First-principles data

With r²SCAN+rVV10, we obtain for h-BN (space group P6<sub>3</sub>/mmc, #194) (external pressure of 0.5 GPa) (remark: doubtful) a hole effective mass (harmonic mean over directions) of 0.982 m_0.
Calculations on TiSiO<sub>4</sub> (space group Cmmm, #65) with PBE+U yield a hole effective mass (harmonic mean over directions) of 1.798 m_0, a shear modulus (VRH average) of 142.1 GPa, a Young's modulus (Voigt–Reuss–Hill average) of 354.3 GPa, a ν<sub>VRH</sub> of 0.247 and a longitudinal wave velocity of the polycrystalline aggregate of 10.14 km s⁻¹.
With vdW-DF-C09, we obtain for CdPbO2 (space group P4mm) (remark: doubtful) a hole effective mass (harmonic mean over directions) of 0.512 m_0.
Calculations on cubic perovskite YAlO3 (space group Pm-3m) with DFT (r2SCAN) yield a hole effective mass (harmonic mean over directions) of 0.756 m_0.